- Ga3NAs2 in P3m1: HSE06 density of states within about 0.2 eV of the Fermi level 0.063 states/eV per atom
- InSnSb in F-43m, on the lattice of InSnBi: HSE06 density of states within about 0.2 eV of the Fermi level 0.331 states/eV per atom, mean Fermi velocity 6.521 10⁵ m/s
- trigonal Fe2SrSb2 in No. 164: MS-B86bl density of states within about 0.2 eV of the Fermi level 0.639 states/eV per atom, spin polarisation near the Fermi level -38.13 %, largest spin moment on one atom 2.756 μB
- cubic SnPdScMg in No. 216: r²SCAN density of states within about 0.2 eV of the Fermi level 0.379 states/eV per atom, Drude plasma energy (mean over directions) 4.986 eV, resistivity times mean free path, ρλ (mean over directions) 14.82 10⁻¹⁶ Ω m²
- cubic V3Zr in No. 225, using the TiV3 cell parameters: LDA density of states within about 0.2 eV of the Fermi level 1.643 states/eV per atom, mean Fermi velocity 3.586 10⁵ m/s
- Ti3S4Se2 in P3m1: rVV10 density of states within about 0.2 eV of the Fermi level 0.252 states/eV per atom
- In2Te in Cmcm, -1% biaxial strain in the (100) plane: HSE06 density of states within about 0.2 eV of the Fermi level 0.302 states/eV per atom, energy relative to the unstrained cell 0.956 meV/atom, mean in-plane stress, positive in tension -0.480 GPa
- tetragonal Pt3TaMg2 in No. 123: r²SCAN density of states within about 0.2 eV of the Fermi level 0.398 states/eV per atom, Drude plasma energy (mean over directions) 6.091 eV, Drude plasma energy (in the basal plane) 5.870 eV, Drude plasma energy (along c) 6.511 eV, resistivity times mean free path, ρλ (mean over directions) 10.73 10⁻¹⁶ Ω m², resistivity times mean free path, ρλ (in the basal plane) 11.28 10⁻¹⁶ Ω m²
- trigonal W3SSe5 in No. 156: rev-vdW-DF2 density of states within about 0.2 eV of the Fermi level 0.418 states/eV per atom
- orthorhombic Al4YCd in No. 71: SG4 density of states within about 0.2 eV of the Fermi level 0.331 states/eV per atom
- hexagonal GaRuTi in No. 189: HISS density of states within about 0.2 eV of the Fermi level 0.183 states/eV per atom
- tetragonal Zr2Ta2GeSi in No. 99, using the Ta2V2GeSi cell parameters: GGA-PBEsol density of states within about 0.2 eV of the Fermi level 0.495 states/eV per atom